Computed values

polar orthorhombic (Pca21) Hf₀.₅Zr₀.₅O₂ with Ti on 12.5% of the cation sites (stress-free, one Hf₁₄Zr₁₄Ti₄O₆₄ SQS, homogeneous ferroelectric reversal along the tetragonal-mediated path) was studied in HSE06 on r2SCAN+rVV10 geometries (remark: not checked against measurements; the tetragonal structure is distorted), where its switching barrier Eb equals 43.6 meV per formula unit.

Within r2SCAN + a Boltzmann size-effect model, ordered PtCd₀.₅Zn₀.₅ [P4/mmm, No. 123] (monocrystalline with (101) top facet, current flow along [010], zero surface specularity) (remark: not checked against measurements; its bulk resistivity comes from a calculation that missed its lab check) is found to have a resistivity at 295 K for a film thickness of 5 nm of 17.4 μΩ-cm, a resistivity at 295 K for a film thickness of 10 nm of 11.2 μΩ-cm and a resistivity at 295 K for a film thickness of 20 nm of 7.73 μΩ-cm.

Within r2SCAN+rVV10, the etch step *Hf + *OH + HF(g) → *Hf-F + H2O(g) (HF turning OH into H2O) on amorphous HfO2 with 6.7 OH per nm² (1.19 nm² cell) (remark: not checked against measurements; one patch of a glass that a learned potential made; other bonds change too) is found to have an overall reaction energy, separated reactants to separated products of -0.58 eV and a ΔE from separated reactants to adsorbed products, prior to desorption of -1.55 eV.

The Naᵢ defect in ordered Hf₀.₅Zr₀.₅O₂ [Cmmm, No. 65] was studied in r²SCAN (remark: this charge state isn't settled), where its distance between Na and its nearest neighbor O in the -1 charge state equals 2.05 angstrom.

Within r²SCAN, a single interstitial Al atom in a-SiOCN:H with 11% H (in the 0 charge state, mean over the most stable site of each cell) (remark: the glass is a bond-switching model) is found to have an Al Bader charge of 1.73 e and a total spin moment of the cell of 1 μB.

An O atom (in C13H17HfO; bonded to C and Hf; accepting an H bond from O) of the adsorbed product of the step O-H* + Hf(MeCp)2Me(OMe) → O-Hf(MeCp)2(OMe)* + CH4 on α-Al₂O₃ (0001) (hydroxylated, bridging OH: 15.3 nm⁻²) (surface concentration Γ = 0.73 nm⁻²) was studied in HSE06 ΔSCF on r2SCAN+rVV10 geometries (remark: not checked against measurements; the product may have lower forms), where its core-level O 1s binding-energy shift (relative to O bonded to C and Hf in gaseous Hf(MeCp)2Me(OMe)) equals -1.11 eV.

Within r2SCAN ΔSCF, a Hf atom (bonded to 6 O at 2.02 to 2.31 Å and 1 N at 2.36 Å; 2.3 Å into the amorphous HfO2 from the electrode's outer plane) in a stack of amorphous HfO₂ sandwiched between TaN(001) electrodes (remark: atoms' shifts narrowly missed their lab check; one small model of the interface; a final state screened by an electron from the metal, up to 1 eV under the poorly screened one; the oxide's binding energies are probably too high) is found to have a Fermi-referenced Hf 4f binding energy of the solid minus the vacuum-referenced value for HfF₄ gas of -8.15 eV.

Within r2SCAN+rVV10//rev-vdW-DF2, the reaction Ru(CH3)Cp(CO)2(g) + 6 (CH3)2NNH2(g) → Ru(s) + 6 CH3NCH2(g) + 6 HCN(g) + 2 CO(g) + 10 H2(g) (remark: this method missed its lab check, putting depositions too far uphill) is found to have a reaction energy without zero-point or thermal corrections of 14.29 eV, a reaction free energy at 200 °C with each gas at 1 bar of -0.43 eV, a reaction free energy at 300 °C with each gas at 1 bar of -2.87 eV and a reaction free energy at 400 °C with each gas at 1 bar of -5.34 eV.

Within rev-vdW-DF2, SiIOCH(CH₂N(CH₃)₂)(CH₃)* → SiOCH(CH₂N(CH₃)₂)(CH₃)* + I* on the Si-terminated NiSi₂(111) surface (remark: this method missed its lab check; close to its periodic image, so may depend on the cell's size) is found to have an activation barrier relative to the adsorbed reactant of 0.03 eV.

wz-AlN:Ca,V with 16.7% Ca and 8.33% V as percentages of all cation sites (cell and ions relaxed to zero stress, single Al₃₆Ca₈V₄N₄₈ SQS cell) was studied in HSE06 (remark: the same calculation in r2SCAN+rVV10 missed its lab check), where its square of the thickness-mode electromechanical coupling factor kt equals 6.7 %.

Within r²SCAN, an In atom (bonded to 6 O; 2.38 Å from the defect) at interstitial H (charge -1; as a hydroxyl; nearest metals Ga at 2.3 Å, In at 2.4 Å, Zn at 2.7 Å, In at 2.7 Å and Zn at 2.8 Å) in In-Ga-Zn oxide (amorphous, 2:1:2 metal atomic ratio) (remark: not checked against measurements; a learned potential made the glass; it may ionize in a larger cell; metals trap two of the electrons, and in HSE06 such forms are almost never as stable as charge +1; without the cell's charged background, about 0.2 eV higher per unit of positive charge; with the core hole its sign may differ) is found to have an initial-state ΔBE(In 1s) vs. the In mean in the defect-free film of -0.12 eV and an In 1s binding energy shift without final-state effects, relative to the same atom in the absence of the defect of 0.38 eV.

Within r2SCAN-D4//ωB97X-D3(BJ), the gas-phase dissociation GeCl(OMe) → GeCl + OCH3 (remark: not checked against measurements) is found to have a bond dissociation energy (BDE) at 0 K of 3.77 eV.

Within r2SCAN+rVV10, the reaction SiH4(g) → SiH3* + H* (dissociative adsorption) at the two atoms of one dimer (bare Si and bare Si) on (2×1) structure of the clean Si₀.₇₅Ge₀.₂₅(001) surface (2.41 nm² simulation cell) (remark: one random arrangement of the alloy) is found to have a difference in zero-point energy between the transition state and the adsorbed state of -0.02 eV, a ZPE(TS) − ZPE(separated reactants) of 0.02 eV, a ΔZPE_ads before reaction of 0.04 eV and a ZPE(product) − ZPE(separated reactants) of 0.06 eV.

Within r²SCAN, wurtzite GaN with Ca on 16.7% of the cation sites and Ti on 16.7% of the cation sites ((0001) film at +2% biaxial strain, one quasi-random Ga32Ca8Ti8N48 cell) (remark: not checked against measurements) is found to have a low-frequency dielectric constant for E ⊥ c, clamped cell of 12.51 and a κ33 (static, fixed strain) of 14.53.

Within DD-r2SCAN, the Au(Ga) defect in InGaZnO₄ [P2/m, No. 10] (ordered cations, ground-state configuration in each charge state) (remark: not checked against measurements) is found to have a V_rel (q = 0) of 8.2 Å^3, a rate of change of formation energy with (001) in-plane biaxial tensile strain at charge 0 of -159 meV/% and a dE_f/dε (uniaxial stress ∥ [100], tensile ε > 0, q = 0) of 8 meV/%.

Er-doped tetragonal (P42/nmc) Hf₀.₅Zr₀.₅O₂ with Er on 6.25% of cation sites and compensating vacancies on 1.56% of O sites (epitaxially strained to the (111) plane of the polar phase at 0% biaxial strain, in its own lowest-energy orientation, single Hf₁₅Zr₁₅Er₂O₆₃ SQS) was studied in r2SCAN+rVV10, where its ECN(Er) equals 7.7, its d_mean(Er), bond length equals 2.306 angstrom, its ECN(Hf) equals 6.6, its d_mean(Hf), bond length equals 2.136 angstrom, its ECN(Zr) equals 6.8 and its d_mean(Zr), bond length equals 2.159 angstrom.

The reaction GeH4(g) + H* → GeH3* + H2(g) (exchange with a surface group; the molecule's Ge atom gives one of its own H atoms to the leaving group, and takes the surface's) at a surface Si atom on Si(001)-(2×1)-H surface with the in-plane lattice strained −1.5% from its unstrained value (2.29 nm² simulation cell) was studied in r2SCAN+rVV10 (remark: not checked against measurements), where its adsorption energy before reaction, E(adsorbed) − E(separated) equals -0.17 eV, its reaction energy ΔE, separated reactants → separated products equals -0.30 eV, its energy of the adsorbed products relative to the separated reactants, before desorption equals -0.32 eV and its desorption energy of the gaseous product equals 0.02 eV.

CH3NHC adsorbed on Si-terminated CoSi2(111) was studied in rev-vdW-DF2 (remark: this method missed its lab check), where its ΔEf (vs. CH₄(g), NH₃(g), H₂(g)) equals 2.29 eV.

Within HISS, near-interface V_O, SiO₂ on Si-strained Si₀.₇₅Ge₀.₂₅(110) (within amorphous SiO₂ at 0.9 Å from interface 2, bonded neighbors of site: 2 Si, EF − EV(Si₀.₇₅Ge₀.₂₅) = 0, vs. molecular O₂) (remark: one site in one model; not checked against measurements) is found to have an E_f (q = 0) of 5.53 eV.

Within r²SCAN, a Ga atom (bonded to 4 O; 3.29 Å from the defect) at interstitial H (charge -1; as H on metal; nearest metals Ga at 1.8 Å, In at 1.8 Å, In at 2.9 Å, Ga at 3.0 Å and Ga at 3.3 Å) in non-crystalline In-Ga oxide of metal composition In:Ga = 2:1 (remark: not checked against measurements; a learned potential made the glass; usually not the lowest form at this charge; without the cell's charged background, about 0.2 eV higher per unit of positive charge; with the core hole its sign may differ) is found to have an initial-state ΔBE(Ga 1s) vs. the Ga mean in the defect-free film of -0.11 eV and a Ga 1s binding energy shift without final-state effects, relative to the same atom in the absence of the defect of -0.01 eV.

Within PBEsol + Landauer transport, the bcc Nb(110) / bcc Mo(110) junction (ordered bottom → top, strained ≤2.4%, close-packed directions in parallel) (remark: the same calculation in r2SCAN missed its lab check; an idealized interface) is found to have an AR of 0.790 fΩ m², an average reflection probability R for electrons incident from the lower Nb side of 63.1 %, a 1 − T̄ for electrons incident from the upper Mo (T̄ = mean transmission probability) of 42.3 % and a conductance per area from the Landauer formula of 0.6678 ×10¹⁵ S/m².

Within r²SCAN, an O vacancy holding two H in amorphous In-Ga oxide (In:Ga = 1:1) (8 sampled sites that can trap electrons, Fermi level at the conduction band minimum) (remark: a learned potential made the glass; not checked against measurements) is found to have a sites stable in the +2 charge state, as a share of all sites of 100 %.

the reaction chd* → cyclo[CH2CHCHCHCHCH]* + H* on Al-terminated Al3Ti(110) (chd: 1,3-cyclohexadiene) was studied in harmonic transition-state theory on rev-vdW-DF2 (remark: this method missed its lab check on barriers), where its log₁₀ of the forward rate constant kf (s⁻¹) at 200 °C equals 5.1, its log₁₀ of the forward rate constant kf (s⁻¹) at 300 °C equals 6.5, its log₁₀ of the forward rate constant kf (s⁻¹) at 400 °C equals 7.5, its log10 of the backward rate constant in site⁻¹ s⁻¹ at 300 °C and unit coverages equals 6.9 and its log10 of the reaction probability per gas-surface collision at 300 °C equals -3.7.

Within CCSD(T)//ωB97X-D3(BJ), the gas-phase dissociation SiF(NH2)3 → SiF(NH2)2 + NH2 (remark: not checked against measurements) is found to have a bond dissociation energy (BDE) at 0 K of 4.92 eV.

Within harmonic transition-state theory on r2SCAN+rVV10//rev-vdW-DF2, the elementary step SiH₂Cl₂* + * → SiH₂Cl* + Cl* on Rh(211) (remark: the same calculation in rev-vdW-DF2 missed its lab check on barriers; it probably has a faster way to split; the saddle is mainly another motion than the bond's breaking; the slab's lower magnetic state isn't used; further bonds break past the saddle) is found to have a log₁₀ of the forward rate constant kf (s⁻¹) at 200 °C of 12.4, a log₁₀ of the forward rate constant kf (s⁻¹) at 300 °C of 12.4, a log₁₀ of the forward rate constant kf (s⁻¹) at 400 °C of 12.4 and a log10 of the reaction probability per gas-surface collision at 300 °C of 0.0.

Within ωB97M-V//ωB97X-D3(BJ), the breakup of the free negative ion SnOCl⁻ into SnO⁻ and Cl fragments (remark: not checked against measurements) is found to have a reaction energy for dissociation at 0 K of 4.53 eV.

the protolytic elimination of HCl from SnCl₄ + N₂H₄ to form Sn(NH₂NH)Cl₃ in the gas phase was studied in PW6B95-D3(BJ)//ωB97X-D3(BJ) (remark: the same calculation in ωB97M-V missed its lab check on activation energies; the saddle lies below the separated products), where its enthalpy barrier at 298 K with respect to the free reactants on the singlet potential energy surface equals 53.5 kJ/mol.

Within DLPNO-CCSD(T)/CBS//B3LYP-D4 plus ωB97M-V/SMD solvation, the reaction H₂O + SiH(OH)(GeH₃)₂ → SiH(OH)₂(GeH₃) + GeH₄ in aqueous solution (pure water as a continuum only, non-dissociated solutes at 1 mol/L) (remark: checked against only a few measurements) is found to have a Gibbs free energy change for the reaction at 25 °C of -90.9 kJ/mol.

Within r2SCAN-D4//ωB97X-D3(BJ), the gas-phase ion-pair formation e⁻ + (SiMe2OMe)2O → CH3Si(O)(CH3)OSi(CH3)2OCH3⁺ (rearranged) + CH3⁻ + e⁻ (parent molecule: 1,3-dimethoxytetramethyldisiloxane) (remark: not checked against measurements) is found to have a thermochemical threshold at 0 K of 8.75 eV.

Within r2SCAN+rVV10//rev-vdW-DF2, the reaction Cu(iPr-amd)* + O* → Cu(CH3CH(CH3)NC(CH3)NC(CH3)CH3)* + OH* on Cu(111) (iPr-amd: N,N'-diisopropylacetamidinate) (remark: the same calculation in rev-vdW-DF2 missed its lab check) is found to have an Ea relative to separately adsorbed reactants of 0.88 eV.

The (O(N)–O(N)) defect complex in BN [F4̄3m, No. 216] (charge 0, atom: O with 3 B at 1.53 to 1.54 Å, part of the defect) was studied in HSE06 ΔSCF on r2SCAN geometries (remark: such values missed their lab check), where its O 1s BE shift referenced to the oxygen-on-nitrogen defect with charge +1 equals -1.69 eV.

The Be(C) defect in 4H-SiC [P6₃mc, No. 186] (quasi-cubic (k) C site, total magnetic moment 0 μB for q = +2 and 1 μB for q = +1, metastable configuration for q = +1) was studied in DD-r2SCAN (remark: it has rearranged away from the named sites; one charge is never the lowest (negative U); such barriers missed their lab check, and real ones can be far lower), where its Marcus barrier for conduction-band electron capture by the +2 charge state equals 1.00 eV, its classical hole trapping barrier from configuration-coordinate potential energy curves, defect charge +1 before capture equals 0.53 eV and its Marcus activation energy for hole capture by the defect in charge state +1 equals 0.47 eV.